{"formula": "CH4 on a Si(100)-(2×1) slab whose dimer atoms each carry one H", "case": "coverage 0.85 per nm², intact", "xc": "HSE06-D3//r²SCAN+rVV10", "remark": "not checked against measurements", "adsorbate binding energy Eb (more negative = stronger binding) [eV]": -0.16}
{"formula": "atomic Cl adsorbed on bare bixbyite In2O3(111)", "case": "coverage 0.56 per nm²", "xc": "ωB97M-V//r²SCAN+rVV10", "remark": "not checked against measurements", "adsorbate binding energy Eb (more negative = stronger binding) [eV]": -1.85, "E_ads (vs. ½ Cl2) [eV]": -0.60}
{"formula": "bis(N,N'-diisopropylacetamidinato)cobalt adsorbed on α-cristobalite SiO2(101) with 4.9 single silanols per nm²", "case": "coverage 0.61 per nm², intact", "xc": "rev-vdW-DF2//r²SCAN+rVV10", "remark": "the same calculation in r2SCAN+rVV10 missed its lab check", "adsorbate binding energy Eb (more negative = stronger binding) [eV]": -1.09}
{"formula": "SiMe3(NMe2) adsorbed on aminated monoclinic HfO2(001), with 3.8 bridging NH2 and 3.8 bridging OH per nm²", "case": "coverage 0.95 per nm², intact", "xc": "r²SCAN+rVV10", "remark": "not checked against measurements; the surface is metastable, as it has a lower form", "adsorbate binding energy Eb (more negative = stronger binding) [eV]": -0.72}
{"formula": "Hf(NEtMe)4 adsorbed on fluorinated α-Al2O3(0001), with 15.3 bridging F per nm²", "case": "coverage 0.73 per nm², intact", "xc": "rev-vdW-DF2//r²SCAN+rVV10", "remark": "not checked against measurements", "adsorbate binding energy Eb (more negative = stronger binding) [eV]": -0.64}
{"formula": "HCN adsorbed on Si/Ti-terminated C54-TiSi2(131) (axes a < b < c)", "xc": "RPBE//rev-vdW-DF2", "remark": "the same calculation in rev-vdW-DF2 missed its lab check; the surface itself rearranges", "adsorption energy ΔE_ads (exothermic negative) [eV]": -1.32, "formation energy E_f with respect to gaseous CH4, NH3 and H2 [eV]": 1.88}
{"formula": "3-hexyne adsorbed on bare Ru(0001)", "case": "coverage 0.99 per nm², intact", "xc": "r²SCAN+rVV10", "remark": "this method missed its lab check", "adsorbate binding energy Eb (more negative = stronger binding) [eV]": -3.57}
{"formula": "adsorbed IrO2 on Ir(211)", "xc": "rev-vdW-DF2", "remark": "this method missed its lab check", "adsorption energy ΔE_ads (exothermic negative) [eV]": -5.39, "formation energy w.r.t. Ir(s) + H2O(g) + H2(g) [eV]": 0.90}
{"formula": "TMIn on the bare GaAs(110) surface", "case": "coverage 0.74 per nm², intact", "xc": "rev-vdW-DF2//r²SCAN+rVV10", "remark": "the same calculation in r2SCAN+rVV10 missed its lab check; partly dissociated, with a bond stretched by over 18%; at best metastable, as a reacted form is lower in r2SCAN+rVV10", "adsorbate binding energy Eb (more negative = stronger binding) [eV]": -1.20}
{"formula": "H2O adsorbed on β-Si3N4(0001) carrying 6.0 F atoms and 6.0 NH groups per square nanometre", "case": "coverage 0.67 per nm², intact", "xc": "r²SCAN+rVV10", "remark": "not checked against measurements", "adsorbate binding energy Eb (more negative = stronger binding) [eV]": -0.44}
{"formula": "atomic F adsorbed on Mo(110), with half a layer of O in threefold hollows (2×1)", "case": "coverage 0.89 per nm²", "xc": "RPBE", "remark": "not checked against measurements", "adsorbate binding energy Eb (more negative = stronger binding) [eV]": -4.37, "E_ads (vs. ½ F2) [eV]": -3.38}
{"formula": "MoCl5 on clean Ge(100)-p(2×2) with buckled dimers", "case": "coverage 0.78 per nm², intact", "xc": "rev-vdW-DF2//r²SCAN+rVV10", "remark": "the same calculation in r2SCAN+rVV10 missed its lab check", "adsorbate binding energy Eb (more negative = stronger binding) [eV]": -2.22}
{"formula": "AlMe2Cl on the (10-10) face of bare GaN", "case": "coverage 1.01 per nm², intact", "xc": "RPA+rSE@PBEsol//r²SCAN+rVV10", "remark": "not checked against measurements; counts from the monomer, though the vapour can be largely dimers; at best metastable, as a reacted form is lower in r2SCAN+rVV10", "adsorbate binding energy Eb (more negative = stronger binding) [eV]": -2.79}
{"formula": "EtI adsorbed on hydroxylated anatase TiO2(001), with 4.7 terminal OH per nm²", "case": "coverage 0.78 per nm², intact", "xc": "RPBE-D3//r²SCAN+rVV10", "remark": "not checked against measurements; the real surface's reconstruction is left out", "adsorbate binding energy Eb (more negative = stronger binding) [eV]": -0.48}
{"formula": "adsorbed SiH2Cl2 on Co/Si-terminated CoSi(100)", "xc": "rev-vdW-DF2", "remark": "this method missed its lab check; some starts fell apart, so it may be short-lived", "adsorption energy ΔE_ads (exothermic negative) [eV]": -1.66, "formation energy E_f with respect to gaseous HCl, SiH4 and H2 [eV]": -3.25}
{"formula": "As(OEt)3 adsorbed on bare Cu(111)", "case": "coverage 0.67 per nm², intact", "xc": "vdW-DF2", "remark": "the same calculation in r2SCAN+rVV10 missed its lab check; at best metastable, as a reacted form is lower in r2SCAN+rVV10", "adsorbate binding energy Eb (more negative = stronger binding) [eV]": -0.77}
{"formula": "Zn(Me-amd)(C2H5) adsorbed on Ni(111)", "case": "Me-amd: N,N'-dimethylacetamidinate", "xc": "RPBE//rev-vdW-DF2", "remark": "the same calculation in rev-vdW-DF2 missed its lab check; some starts fell apart, so it may be short-lived", "adsorption energy ΔE_ads (exothermic negative) [eV]": -0.12, "energy of formation from Zn(s), CH4(g), NH3(g) and H2(g) [eV]": 7.32}